Formula & Symmetry & Case & Theory & Surface energy γ̄ (mean of top and bottom surfaces) [J m⁻²] & Average isotropic surface stress (positive = tensile) [N/m] \\
\hline
(001) FeCo$_3$Ga$_4$ surface & P4/mmm, no. 123 & Fe termination above Ga and, on the other side, Ga termination above Co, Ga, Co, Ga and Co & r2SCAN & 2.18 & 0.6 \\
(111) B$_2$SeS$_2$ surface & I4$_1$md, no. 109 & half a layer of Se termination above S and, on the other side, half a layer of Se termination above B & r2SCAN & 0.55 & 0.1 \\